Computed values

pristine Ni(111), ordered monolayer of the thiol C12H10S (R-SH → RS* + ½ H2, R = biphenyl-4-yl), surface density 4.81 molecules per nm², 2 in each cell by BEEF-vdW on rev-vdW-DF2 geometries (remark: this kind of calculation missed its lab check; such changes were mostly too negative) => coating-induced work function change -1.83 eV
GeAsSe (Pnna), Cl at an interstitial site (Cl_i), at the chemical-potential limit giving the lowest formation energy, Δμ(Cl) = -1.36 eV (elemental reference) by r2SCAN+rVV10 with HSE06 band edges (remark: a lower state may be missing; not converged with the cell's size; not checked against measurements) => formation energy at the VBM for charge state -2 5.74 eV
Mo (Im-3m), Si atom adsorption on the (110) surface, unreconstructed vicinal (5 4 -1) surface, steps along [1-11], 11.5 Å terraces, one Si per 8.1 Å of step, Si at the step bonded to 2 step-foot, 1 terrace and 1 step-edge Mo by RPBE on rescaled PBEsol geometries (remark: not checked against measurements) => E − E(most stable terrace site) -0.69 eV
isolated titanium atom adsorbed on pristine monoclinic HfO2(-111), adsorbed without reacting with the surface by GGA-PBEsol (remark: the same calculation in r2SCAN+rVV10 missed its lab check; rests on an intact structure that is metastable against reacting with the surface) => E_b = E_slab + E_atom − E_slab+atom 3.18 eV
the reaction Pt(CH2CHCH2)2* → Pt(CH2CHCH2)(CH2CHCH)* + H* on Si-terminated PtSi(011) (axes b < a < c) precovered with 3.8 CH3 per nm², 1.58 nm² cell by RPBE//rev-vdW-DF2 (remark: the layer rearranges into a higher form than its reference, and a lower one may exist; the barrier may be too high, as the path starts above the reactants' lowest state; the barrier may be too low, as DFT didn't follow the whole path) => activation energy from the adsorbed reactant 1.41 eV
interstitial H near the interface of Si3N4 on Si(111), 0.9 Å into the amorphous Si3N4 from interface 1, bonded to 1 N at charge +1, bonded to 1 N at charge -1, Fermi level at the VBM of Si, against H2 molecules by r2SCAN meta-GGA (remark: one site in one model; the H stays a proton, with its electrons on the stack's own atoms; not checked against measurements) => formation energy (q = 0) 0.66 eV, formation energy (q = -1) 1.39 eV
initially clean Ge(100)-p(2×2) (asymmetric dimers) with 12.5 Cl/nm² added, recoil ejection of Cl from the surface, momentum imparted along the outward normal to the topmost atom, Cl, held to the surface by 1 Cl-Ge bond, 1.28 nm² surface cell at 0 K by r2SCAN molecular dynamics (remark: not checked against measurements) => estimated asymptotic outward kinetic energy of Cl for an initial recoil energy of 4.793 eV 0.41 eV, estimated asymptotic outward kinetic energy of Cl for an initial recoil energy of 5.278 eV 1.07 eV
Ti(NMe2)4 adsorbed on fluorinated β-Ga2O3(010), with 2.9 terminal F and 8.7 bridging F per nm², 0.73 intact molecules per nm² by r2SCAN+rVV10 (remark: the surface is metastable, as it has a lower form) => shortest adsorbate–surface Ti–F distance 2.05 Å, shortest adsorbate–surface N–Ga distance 2.01 Å, largest change in Ti-N bond length on adsorption 0.226 Å, largest change in C-N bond length on adsorption 0.060 Å, largest change in C-H bond length on adsorption -0.017 Å
diamond cubic Si (Fd-3m), C at an interstitial site neighboring Bi on a lattice site (C_i–Bi_Si), total spin moment of 0 μB in the +1 charge state and 1 μB in the 0 charge state, with a metastable structure in the 0 charge state by r2SCAN meta-GGA (remark: such energies were too low in their lab check) => vertical luminescence energy for conduction-band electron capture, initial defect charge +1 0.31 eV, vertical photoionization energy for electron emission from charge state 0 0.53 eV, classical (Franck-Condon) emission energy for radiative hole capture at charge 0 0.24 eV, vertical valence-band-to-defect transition energy, initial charge +1 0.46 eV
MgO (Fm-3m), Na replacing Mg neighboring Ga replacing Mg (Na_Mg–Ga_Mg), ground-state structure at each charge state q by HSE06 hybrid DFT (remark: the pair may not be bound; not checked against measurements) => relaxation volume in charge state -2 with the Fermi level at the valence band maximum 21.7 Å³, relaxation volume at charge -2, Fermi level at the bottom of the conduction band 1.1 Å³, ∂E^f/∂ε_biax, (001) plane, tensile ε > 0, q = -2, E_F = VBM -308 meV/%, rate of change of the formation energy with uniaxial-stress tensile strain along [110], q = -2, Fermi energy at the valence band edge, lowest value over orientations -164 meV/%, max ∂E_form/∂ε for [110] uniaxial stress, tension positive, maximum taken over orientations, charge state q = -2, ε_F = VBM -129 meV/%
ZrSiO4 (I41/amd), P on Si's site, charge -2, spin 1/2, about C1 symmetry, nucleus: O with 1 Si at 1.66 Å and 2 Zr at 2.08 to 2.31 Å, 2.87 Å from the atom with the most spin by HSE06 hybrid DFT (remark: this charge is never the stable one) => isotropic ¹⁷O HFCC -14.7 MHz, uniaxial hyperfine constant b of the oxygen-17 nucleus (A∥ = a + 2b) -1.87 MHz, ∫(ρ↑ − ρ↓) dV over the atom's Voronoi cell 0.016 electrons, spin-up minus spin-down s occupation in the atom's PAW sphere 0.002 electrons, p-orbital spin population in the atom's PAW sphere 0.007 electrons
reaction IrF6* → IrF5* + F* on Si-terminated IrSi(011) (axes b < a < c) precovered with 7.6 CH3 per nm², slab area 1.57 × 10⁻¹⁴ cm² per cell by harmonic transition-state theory on optB88-vdW//rev-vdW-DF2 (remark: the same calculation in rev-vdW-DF2 missed its lab check on clean surfaces' barriers; the layer rearranges into a higher form than its reference, and a lower one may exist; any barrier to entering the layer is left out; may be too fast, as any rise to the separated fragments isn't counted) => log10(reaction probability per collision from the gas) at 300 °C, site blocking by the layer ignored 0.0
HfZrO4 (Pc), Al on Hf's site next to Ta on Hf's site, polar orthorhombic phase, Hf and Zr in alternate (001) planes, charge -1, spin 1/2, about C1 symmetry, nucleus: Zr with 7 O at 2.02 to 2.31 Å, 3.43 Å from the atom with the most spin by HSE06 hybrid DFT (remark: not checked against measurements) => e²qQ/h (⁹¹Zr) -26.2 MHz, η_Q 0.62
amorphous indium gallium oxide with an atomic In:Ga ratio of 1:5, O atom (neighbours Ga at 1.87 Å (which has 5 O), Ga at 1.94 Å (5 O), In at 2.08 Å (5 O)), non-defective cell, melt-quench realization 6, spectrum broadened by 1 eV, photon energies calibrated using the experimental ZnO peak by r2SCAN with a full core hole (remark: such values missed their lab check; a learned potential made the glass) => rising-edge energy at 0.25 Mb in the O K-edge absorption spectrum 531.84 eV, centroid energy of the O K-edge absorption spectrum between 528 and 548 eV 538.95 eV, location of the 1st of 4 maxima in the O K-edge absorption cross-section 533.7 eV, energy of the 2nd of 4 peaks in the O K-edge XANES 536.9 eV, energy of the 3rd of 4 absorption maxima at the oxygen K edge 539.1 eV, O K-edge NEXAFS peak position (4th of 4) 541.1 eV
β-Si3N4(0001) with a NH2 coverage of 6.0 nm⁻² and a NH coverage of 6.0 nm⁻², etch step (*N)2(*NH)SiF + HF(g) + NH3(g) → (*N)(*NH)SiF2 + *NH + NH3(g) (HF breaking the Si-N back bond (to *N), with NH3 as the proton's relay), periodic surface cell, 1.50 nm² in area by ωB97M-V//r2SCAN+rVV10 with a CCSD(T) cluster correction (remark: not checked against measurements; a proton is already shared or passed in the adsorbed state) => co-adsorption energy of both molecules before reaction (negative if bound) -0.98 eV
stibnite Sb2S3 (Pnma), interstitial Cu by HSE06 hybrid DFT (remark: a lower state may be missing; a charge may not be stable; this method missed its lab check) => max. stable charge state q 3 e, lowest stable net charge -3 e
α-Al2O3 (R-3c), Mg replacing Al neighboring Hf replacing Al (Mg_Al–Hf_Al), charge -1, spin 1/2, about C3 symmetry, nucleus: Al with 6 O at 1.82 to 2.00 Å, 2.9 Å from the atom with the most spin, mean of 3 alike by r2SCAN on HSE06 geometries (remark: the isotropic part lacks core polarization) => a_iso(²⁷Al) 15.4 MHz, axial part b of the aluminum-27 hyperfine interaction (A∥ = A_iso + 2b) 0.46 MHz
bare Rh(111) surface, band of the antisymmetric C-H stretch of CH3 bonded to Al (2 modes per cell) at the reacting site before the step Cl* + AlMe2* → AlMe2Cl (earlier: AlMe2Cl monomer dissociates at its bond to Cl), computational cell 1.0 nm² in area by r2SCAN+rVV10 (remark: such values missed their lab check in r2SCAN+rVV10) => ω_harm (lowest mode of the band) 3091 1/cm, upper end of the band's harmonic frequency range 3102 1/cm
gaseous SiCl(NH3), name: amminechlorosilicon by binary-encounter-Bethe (BEB) theory on Hartree-Fock orbitals with an ωB97M-V threshold (remark: this method missed its lab check) => peak electron-impact total ionization cross section (TICS) 10.8 Å²
Ga vacancy in the interface region of an Al2O3 overlayer on Ga-terminated GaAs(001), 3.2 Å into the GaAs from interface 1, the upper cation-terminated (001) face of GaAs against Al2O3, at a site bonded to 4 As, Fermi level at the VBM of GaAs, against α-Ga by HISS (remark: one site in one model; includes a wider rearrangement of the stack; not converged with the cell's size; a hybrid's energy for a metal is a doubtful reference; not checked against measurements) => formation energy (q = 0) 2.88 eV
bixbyite In2O3 (Ia-3), Si replacing In neighboring Mg replacing In (Si_In–Mg_In), charge +1, spin 1/2, on the In site with 6 O at a mean 2.18 Å and the In site with 6 O at a mean 2.19 Å, about C1 symmetry, nucleus: O with 1 Mg at 2.13 Å and 2 In at 2.13 to 2.24 Å, with the most spin by DD-PBE0 on HSE06 geometries (remark: a lower, rearranged state exists) => isotropic ¹⁷O HFCC -47.8 MHz, uniaxial hyperfine constant b of the oxygen-17 nucleus (A∥ = a + 2b) -128 MHz, ¹⁷O NQCC -13.6 MHz, ∫(ρ↑ − ρ↓) dV over the atom's Voronoi cell 0.859 electrons
near-interface V_Al in a pseudomorphic Al0.5Ga0.5N/GaN(0001) heterostructure, interface 2: N-polar GaN(000-1) in contact with Al0.5Ga0.5N, site 1.0 Å into Al0.5Ga0.5N with 4 N neighbours by r2SCAN meta-GGA (remark: one site in one model; one charge is only metastable; the defect moves or rebonds away from this site; not converged with the cell's size; the same calculation in HSE06 missed its lab check) => +4/+3 CTL relative to the GaN VBM -0.53 eV
amorphous mixed oxide of indium, gallium and zinc in the atomic proportions 2:1:2, O atom (bonded to 1 In, 1 Ga and 1 Zn; to 2 In, 1 Ga and 1 Zn without the defect; 3.13 Å from the defect) at interstitial H (charge -1; as a hydroxyl; nearest metals Zn at 2.6 Å, Zn at 2.7 Å, In at 2.7 Å, Ga at 3.0 Å and Zn at 3.2 Å) by HSE06 on r2SCAN geometries (remark: such values missed their lab check; a learned potential made the glass; it may ionize in a larger cell; metals trap two of the electrons, and in HSE06 such forms are almost never as stable as charge +1; includes a lasting rearrangement of the glass) => C_Q (e²qQ/h) of ¹⁷O 3.57 MHz
interstitial oxygen close to the interface of a HfO2/SiO2 bilayer on (001)-oriented Si0.5Ge0.5 biaxially strained to the Si lattice constant, 0.1 Å into amorphous SiO2 from interface 1, the upper Si0.5Ge0.5(001) face against SiO2, bonded to 2 Si at charge 0 and to 2 Si at charge -2 by r2SCAN meta-GGA (remark: one site in one model; one charge is only metastable; the defect moves or rebonds away from this site; not converged with the cell's size; the same calculation in HSE06 missed its lab check) => 0/-1 CTL relative to the Si0.5Ge0.5 VBM 1.51 eV, 0/-2 CTL relative to the Si0.5Ge0.5 VBM 1.32 eV, -1/-2 CTL relative to the Si0.5Ge0.5 VBM 1.12 eV
amorphous gallium zinc oxide with an atomic Ga:Zn ratio of 1:1, Zn atom (bonded to 4 O at 1.94 to 2.03 Å), defect-free, melt-quenched sample 5 by HSE06 on r2SCAN geometries (remark: such values missed their lab check; a learned potential made the glass; the sign means little, as η is near 1) => nuclear quadrupole coupling constant C_Q of ⁶⁷Zn -17.3 MHz
Ce-substituted Pbca HfO2 (antipolar orthorhombic), Ce/(all cations) = 6.25%, epitaxial constraint: polar phase (001), biaxial strain +3%, orientation of lowest energy for this phase, 1 SQS, Hf30Ce2O64 by GGA-PBEsol (remark: not checked against measurements) => shortest pseudocubic lattice parameter 4.900 Å, intermediate-length cell edge in the pseudocubic setting 5.197 Å, longest pseudocubic axis 5.405 Å
amorphous mixed oxide of indium, gallium and zinc in the atomic proportions 4:1:1, O atom (bonded to 2 In and 2 Zn; to 2 In, 1 Ga and 1 Zn without the defect; 2.80 Å from the defect) at an O vacancy with one H 3.6 Å away (charge -1; as H on metal; the missing O was bonded to 2 In, 1 Ga and 1 Zn; the metals nearest to the vacant site are Zn at 1.8 Å, In at 1.8 Å, Zn at 2.5 Å, In at 2.7 Å and In at 3.5 Å) by HSE06 on r2SCAN geometries (remark: such values missed their lab check; a learned potential made the glass; it may ionize in a larger cell; metals trap two of the electrons, and in HSE06 such forms are almost never as stable as charge +1) => C_Q (e²qQ/h) of ¹⁷O 3.03 MHz
reaction CuCl* + H* → Cu* + HCl* on Al/Cu-terminated θ-CuAl2(101) by rev-vdW-DF2 (remark: this method puts whole depositions too far uphill) => reaction energy at infinite separation of the adsorbed species 1.38 eV
amorphous InGaZnO4, reaction Zn-O + H2S → Zn-SH + H-O of one molecule with one Zn-O bond, at one 1.97 Å bond picked for a low transition state and for a low product, with the attacked Zn bonded to 4 O, and the leaving O to 2 Zn and 2 In at angles of 84°, 113° and 166° to the bond, before the molecule comes by r2SCAN+rVV10 (remark: a learned potential made the glass) => net Bader charge of the zinc atom under attack 1.29 e, AIM charge on the departing oxygen atom -1.28 e
amorphous In-Ga-Zn oxide (In:Ga:Zn = 1:1:2), O atom (neighbours Zn at 1.95 Å (which has 4 O), In at 2.16 Å (5 O), In at 2.17 Å (5 O); 3.26 Å from the defect) at an O vacancy with one H 3.6 Å away (charge 0; as H on metal; the missing O was bonded to 1 In, 1 Ga and 2 Zn; the metals nearest to the vacant site are In at 2.0 Å, In at 2.0 Å, Zn at 2.1 Å, Ga at 2.6 Å and Zn at 3.3 Å) by HSE06 on r2SCAN geometries (remark: a learned potential made the glass; it may ionize in a larger cell; this form is never the stable one in HSE06) => s-like net spin within the atom's PAW radius 0.010 electrons, p-orbital spin population in the atom's PAW sphere 0.040 electrons
wurtzite ZnO with Li on 4.17% of the cation sites and Y on 4.17% of the cation sites, stress-free, one quasi-random Zn44Li2Y2O48 cell, uniform polarization reversal through the layered hexagonal structure by DFT-LDA (remark: the same calculation in r2SCAN+rVV10 missed its lab check; real films switch at far lower fields) => E_c (intrinsic, max. path slope, forward) 16.0 MV/cm, intrinsic coercive field from the maximum slope of the switching path, backward 16.2 MV/cm
(2×1)-reconstructed Si0.5Ge0.5(100) surface with each dimer atom terminated by one hydrogen atom, etch step (*Ge)2(*GeH)SiH + HCl(g) → (*Ge)(*GeH)SiHCl + *GeH (HCl breaking the Si-Ge back bond), fourfold-coordinated Si, initially 1.49 Å from H and 2.38/2.39/2.45 Å from its Ge neighbors, 2.38 Å bond dissociates, 1.22 nm² simulation cell by RPBE//r2SCAN+rVV10 (remark: not checked against measurements; one random arrangement of the alloy) => binding energy of the reactant to the surface (negative if bound) 0.14 eV, energy of reaction (infinitely separated reactants to product) 0.42 eV, E(product) − E(separated reactants) at the best site found 0.22 eV